* amorphous indium gallium zinc oxide with an atomic ratio of In:Ga:Zn = 1:1:4, O atom (neighbours Ga at 1.82 Å (which has 4 O), Zn at 1.94 Å (4 O), Zn at 2.08 Å (5 O)), quenched sample no. 1, free of defects, convolved with a 1 eV broadening function, energies calibrated on the observed peak of ZnO: LAK with a full core hole on r²SCAN geometries (remark: not checked against measurements; a learned potential made the glass) X-ray absorption cross-section σ at O K-edge peak 1 of 2 1.24 Mb, σ_peak (O K-edge, 2nd of 2 peaks) 0.45 Mb
* amorphous In-Ga oxide (In:Ga = 3:1), O atom (neighbours Ga at 1.85 Å (which has 4 O), In at 2.12 Å (4 O), In at 2.17 Å (6 O)), defect-free, quenched sample 2, 1 eV broadening, energy scale calibrated to ZnO's measured peak: r²SCAN with a full core hole (remark: not checked against measurements; a learned potential made the glass) X-ray absorption cross-section σ at O K-edge peak 1 of 3 1.08 Mb, σ_peak (O K-edge, 2nd of 3 peaks) 0.89 Mb, O K-edge absorption cross section at the 3rd of 3 peaks 0.58 Mb
* reduced-density amorphous InGaZnO4 (ρ = 4.75 g cm⁻³), O atom (neighbours Ga at 1.78 Å (which has 4 O), Zn at 2.03 Å (4 O), In at 2.07 Å (4 O)), quenched sample no. 3, free of defects, convolved with a 1 eV broadening function, energies calibrated on the observed peak of ZnO: r²SCAN with a full core hole (remark: not checked against measurements; a learned potential made the glass) X-ray absorption cross-section σ at O K-edge peak 1 of 3 0.75 Mb, σ_peak (O K-edge, 2nd of 3 peaks) 1.17 Mb, O K-edge absorption cross section at the 3rd of 3 peaks 0.48 Mb
* amorphous indium gallium zinc oxide with an atomic ratio of In:Ga:Zn = 1:1:2, O atom (of a hydroxyl; neighbours Zn at 2.03 Å (which has 4 O), Zn at 2.07 Å (4 O), In at 2.27 Å (6 O); H at 0.988 Å; 0.99 Å from the defect) at interstitial H (charge +1; as a hydroxyl; nearest metals Zn at 2.2 Å, Zn at 2.5 Å, Zn at 2.5 Å, In at 2.7 Å and Zn at 3.1 Å), broadened by 1 eV, energy scale aligned to the experimental peak of ZnO: LAK with a full core hole on r²SCAN geometries (remark: not checked against measurements; a learned potential made the glass) σ_peak of the O K-edge absorption (single peak) 1.39 Mb
* amorphous indium gallium zinc oxide with an atomic ratio of In:Ga:Zn = 1:3:6, O atom (neighbours Ga at 1.81 Å (which has 4 O), Zn at 2.03 Å (5 O), Zn at 2.03 Å (5 O), In at 2.49 Å (6 O)), quenched sample no. 4, free of defects, convolved with a 1 eV broadening function, energies calibrated on the observed peak of ZnO: r²SCAN with a full core hole (remark: not checked against measurements; a learned potential made the glass) X-ray absorption cross-section σ at O K-edge peak 1 of 2 1.09 Mb, σ_peak (O K-edge, 2nd of 2 peaks) 0.82 Mb
* amorphous In-Ga-Zn oxide (In:Ga:Zn = 4:2:3), O atom (neighbours Zn at 1.94 Å (which has 4 O), In at 2.09 Å (6 O), In at 2.15 Å (6 O), Zn at 2.17 Å (5 O)), defect-free, quenched sample 2, 1 eV broadening, energy scale calibrated to ZnO's measured peak: LAK with a full core hole on r²SCAN geometries (remark: not checked against measurements; a learned potential made the glass) X-ray absorption cross-section σ at O K-edge peak 1 of 3 0.88 Mb, σ_peak (O K-edge, 2nd of 3 peaks) 0.82 Mb, O K-edge absorption cross section at the 3rd of 3 peaks 0.69 Mb
* amorphous In-Ga-Zn oxide (In:Ga:Zn = 5:1:6), O atom (neighbours Zn at 1.89 Å (which has 4 O), Zn at 1.91 Å (4 O), Zn at 2.07 Å (3 O), In at 2.21 Å (7 O); 2.88 Å from the defect) at an O vacancy (charge 0; the missing O was bonded to 1 In and 3 Zn; nearest metals In at 1.5 Å, Zn at 1.5 Å, Zn at 2.4 Å, Zn at 2.9 Å and In at 3.5 Å), 1 eV broadening, energy scale calibrated to ZnO's measured peak: r²SCAN with half a core hole (remark: not checked against measurements; a learned potential made the glass; it may ionize in a larger cell) X-ray absorption cross-section σ at O K-edge peak 1 of 4 0.99 Mb, σ_peak (O K-edge, 2nd of 4 peaks) 1.00 Mb, O K-edge absorption cross section at the 3rd of 4 peaks 0.86 Mb, peak absorption cross section σ_peak at the oxygen K edge (4th peak out of 4) 0.50 Mb
* amorphous indium gallium zinc oxide with an atomic ratio of In:Ga:Zn = 3:1:1, O atom (neighbours Zn at 1.94 Å (which has 4 O), In at 2.01 Å (5 O), In at 2.10 Å (6 O), Zn at 2.19 Å (4 O); 2.2 Å from the defect) at an O vacancy (charge +2; the missing O was bonded to 2 In, 1 Ga and 1 Zn; nearest metals Zn at 2.1 Å, In at 2.4 Å, Ga at 2.5 Å, In at 2.7 Å and Zn at 3.3 Å), broadened by 1 eV, energy scale aligned to the experimental peak of ZnO: LAK with a full core hole on r²SCAN geometries (remark: not checked against measurements; a learned potential made the glass; includes a lasting rearrangement of the glass) X-ray absorption cross-section σ at O K-edge peak 1 of 4 0.91 Mb, σ_peak (O K-edge, 2nd of 4 peaks) 0.75 Mb, O K-edge absorption cross section at the 3rd of 4 peaks 0.64 Mb, peak absorption cross section σ_peak at the oxygen K edge (4th peak out of 4) 0.40 Mb
* amorphous In2O3, O atom (of a hydroxyl; neighbours In at 2.16 Å (which has 5 O), In at 2.33 Å (5 O), In at 2.34 Å (6 O); H at 0.967 Å; 0.97 Å from the defect) at interstitial H (charge +1; as a hydroxyl; nearest metals In at 2.7 Å, In at 2.7 Å, In at 2.7 Å, In at 2.8 Å and In at 2.9 Å), broadened by 1 eV, energy scale aligned to the experimental peak of ZnO: r²SCAN with a full core hole (remark: not checked against measurements; a learned potential made the glass) X-ray absorption cross-section σ at O K-edge peak 1 of 2 1.23 Mb, σ_peak (O K-edge, 2nd of 2 peaks) 0.95 Mb
* amorphous indium gallium zinc oxide with an atomic ratio of In:Ga:Zn = 2:1:1, O atom (of a hydroxyl; neighbours In at 2.17 Å (which has 5 O), In at 2.29 Å (6 O), In at 2.37 Å (6 O); H at 0.986 Å; 0.99 Å from the defect) at interstitial H (charge +1; as a hydroxyl; nearest metals In at 2.5 Å, Ga at 2.7 Å, In at 2.7 Å, In at 2.8 Å and In at 3.1 Å), broadened by 1 eV, energy scale aligned to the experimental peak of ZnO: LAK with a full core hole on r²SCAN geometries (remark: not checked against measurements; a learned potential made the glass) X-ray absorption cross-section σ at O K-edge peak 1 of 3 1.20 Mb, σ_peak (O K-edge, 2nd of 3 peaks) 0.82 Mb, O K-edge absorption cross section at the 3rd of 3 peaks 0.34 Mb
* amorphous ternary oxide containing indium and gallium in a mole ratio of 1 to 1, O atom (neighbours Ga at 1.81 Å (which has 4 O), In at 2.11 Å (6 O), In at 2.16 Å (6 O)), defect-free, quenched sample 2, rearranged to a lower-energy structure, broadened by 1 eV, energy axis aligned to the experimental ZnO peak: r²SCAN with a full core hole (remark: not checked against measurements; a learned potential made the glass) X-ray absorption cross-section σ at O K-edge peak 1 of 2 1.06 Mb, σ_peak (O K-edge, 2nd of 2 peaks) 0.79 Mb
* amorphous indium gallium zinc oxide with an atomic ratio of In:Ga:Zn = 1:3:2, O atom (of a hydroxyl; neighbours Ga at 2.05 Å (which has 5 O), In at 2.28 Å (5 O), In at 2.34 Å (6 O); H at 0.991 Å; 0.99 Å from the defect) at interstitial H (charge +1; as a hydroxyl; nearest metals Ga at 2.4 Å, Zn at 2.6 Å, In at 2.6 Å, Ga at 2.7 Å and Zn at 2.9 Å), broadened by 1 eV, energy scale aligned to the experimental peak of ZnO: LAK with a full core hole on r²SCAN geometries (remark: not checked against measurements; a learned potential made the glass) X-ray absorption cross-section σ at O K-edge peak 1 of 3 1.19 Mb, σ_peak (O K-edge, 2nd of 3 peaks) 1.16 Mb, O K-edge absorption cross section at the 3rd of 3 peaks 0.74 Mb
* amorphous indium gallium zinc oxide with an atomic ratio of In:Ga:Zn = 4:1:1, O atom (of a hydroxyl; neighbours Zn at 2.02 Å (which has 4 O), In at 2.25 Å (5 O), In at 2.40 Å (5 O); H at 0.992 Å; 0.99 Å from the defect) at interstitial H (charge +1; as a hydroxyl; nearest metals Zn at 2.5 Å, In at 2.6 Å, Ga at 2.6 Å, In at 2.7 Å and In at 3.0 Å), broadened by 1 eV, energy scale aligned to the experimental peak of ZnO: LAK with a full core hole on r²SCAN geometries (remark: not checked against measurements; a learned potential made the glass) X-ray absorption cross-section σ at O K-edge peak 1 of 2 1.02 Mb, σ_peak (O K-edge, 2nd of 2 peaks) 1.38 Mb
* amorphous Ga2O3, mean spectrum of 8 random O atoms, defect-free, quenched sample 2, 1 eV broadening, energy scale calibrated to ZnO's measured peak: r²SCAN with half a core hole (remark: not checked against measurements; a learned potential made the glass) X-ray absorption cross-section σ at O K-edge peak 1 of 2 1.07 Mb, σ_peak (O K-edge, 2nd of 2 peaks) 0.99 Mb
* amorphous indium gallium zinc oxide with an atomic ratio of In:Ga:Zn = 1:2:1, O atom (neighbours In at 2.05 Å (which has 6 O), In at 2.10 Å (5 O), In at 2.19 Å (6 O), In at 2.28 Å (5 O)), quenched sample no. 3, free of defects, convolved with a 1 eV broadening function, energies calibrated on the observed peak of ZnO: r²SCAN with half a core hole (remark: not checked against measurements; a learned potential made the glass) X-ray absorption cross-section σ at O K-edge peak 1 of 3 1.27 Mb, σ_peak (O K-edge, 2nd of 3 peaks) 0.74 Mb, O K-edge absorption cross section at the 3rd of 3 peaks 0.93 Mb
* amorphous In-Zn oxide (In:Zn = 1:1), O atom (of a hydroxyl; neighbours Zn at 2.04 Å (which has 4 O), Zn at 2.05 Å (4 O), In at 2.24 Å (6 O); H at 0.970 Å; 0.97 Å from the defect) at interstitial H (charge +1; as a hydroxyl; nearest metals Zn at 2.5 Å, Zn at 2.5 Å, In at 2.8 Å, In at 2.9 Å and In at 3.1 Å), 1 eV broadening, energy scale calibrated to ZnO's measured peak: LAK with a full core hole on r²SCAN geometries (remark: not checked against measurements; a learned potential made the glass) X-ray absorption cross-section σ at O K-edge peak 1 of 3 1.33 Mb, σ_peak (O K-edge, 2nd of 3 peaks) 1.12 Mb, O K-edge absorption cross section at the 3rd of 3 peaks 0.44 Mb
* amorphous In-Zn oxide (In:Zn = 1:3), O atom (neighbours In at 2.16 Å (which has 6 O), In at 2.16 Å (6 O), In at 2.18 Å (5 O), In at 2.32 Å (6 O)), defect-free, quenched sample 1, 1 eV broadening, energy scale calibrated to ZnO's measured peak: r²SCAN with a full core hole (remark: not checked against measurements; a learned potential made the glass) X-ray absorption cross-section σ at O K-edge peak 1 of 3 0.97 Mb, σ_peak (O K-edge, 2nd of 3 peaks) 0.78 Mb, O K-edge absorption cross section at the 3rd of 3 peaks 0.38 Mb
* amorphous indium gallium zinc oxide with an atomic ratio of In:Ga:Zn = 2:2:1, O atom (neighbours Ga at 1.85 Å (which has 4 O), Ga at 1.85 Å (4 O), In at 2.15 Å (5 O)), quenched sample no. 4, free of defects, convolved with a 1 eV broadening function, energies calibrated on the observed peak of ZnO: r²SCAN with half a core hole (remark: not checked against measurements; a learned potential made the glass) X-ray absorption cross-section σ at O K-edge peak 1 of 4 0.96 Mb, σ_peak (O K-edge, 2nd of 4 peaks) 1.02 Mb, O K-edge absorption cross section at the 3rd of 4 peaks 1.02 Mb, peak absorption cross section σ_peak at the oxygen K edge (4th peak out of 4) 0.51 Mb